GaIn3P4 on GaAs at +0% strain, cation first
functional: DFT (PBEsol)
magnitude of ε_barrier: 1.87 %

Ga3InPAs3 on GaAs at +0% strain, anion first
functional: DFT (PBEsol)
magnitude of ε_barrier: 0.911 %

cation-first AlIn3As2Sb2/InAs interface with InAs under −0.5% strain
functional: DFT (PBEsol)
magnitude of ε_barrier: 2.41 %

layer of Al3InAs4 on +1%-strained AlGaAsSb, starting with the anion plane
functional: DFT (PBEsol)
magnitude of ε_barrier: 3.15 %

GaP on +2.2%-strained Si3Ge (cation first, with Ga–Si pairs)
functional: DFT (PBEsol)
magnitude of ε_barrier: 3.26 %

cation-first GaInAsSb/Ga3InAs4 interface with Ga3InAs4 under −0.5% strain
functional: DFT (PBEsol)
magnitude of ε_barrier: 5.85 %

GaInP2 on GaIn3As4 at +0% strain, cation first
functional: DFT (PBEsol)
magnitude of ε_barrier: 5.70 %

layer of Al4AsSb3 on +0.45%-strained In2PAs, starting with the anion plane
functional: DFT (PBEsol)
magnitude of ε_barrier: 0.461 %

AlSb on InSb at −1% strain, cation first
functional: DFT (PBEsol)
magnitude of ε_barrier: 4.80 %

cation-first Al2AsSb/GaIn3As4 interface with GaIn3As4 under +0% strain
functional: DFT (PBEsol)
magnitude of ε_barrier: 1.08 %

CdS on Ga3InAs4 at +0% strain, anion first
functional: DFT (PBEsol)
magnitude of ε_barrier: 0.983 %

Zn2Cd2S3Te on Ga3InAs3Sb at −1.5% strain, cation first
functional: DFT (PBEsol)
magnitude of ε_barrier: 0.492 %

cation-first InP/GaIn3As3Sb interface with GaIn3As3Sb under −1.2% strain
functional: DFT (PBEsol)
magnitude of ε_barrier: 2.35 %

cation-first MgCdSe2/Ga3InAs4 interface with Ga3InAs4 under +0.8% strain
functional: DFT (PBEsol)
magnitude of ε_barrier: 3.27 %

cation-first AlInAs2/GaInAsSb interface with GaInAsSb under +0.25% strain
functional: DFT (PBEsol)
magnitude of ε_barrier: 3.89 %

cation-first Al2Ga2AsSb3/Ga3InP2As2 interface with Ga3InP2As2 under +1% strain
functional: DFT (PBEsol)
magnitude of ε_barrier: 5.05 %